Within r²SCAN, the 193Ir Mössbauer parameters of ZrIrAs (Imm2, no. 44) is found to have an Ir IS vs. Ir metal of 0.06 mm/s.

Within r²SCAN, Np2ClF6 (Immm, no. 71) is found to have a N(EF) with SOC of 0.70 per eV per atom.

Within r²SCAN, Y6Pd13Al4 (Im-3m) is found to have a calculated band gap Eg of 0.00 eV.

Ra2ScPuO6 (Fm-3m, no. 225) was studied in r²SCAN+U, where its volume per atom equals 15.7 A^3/atom.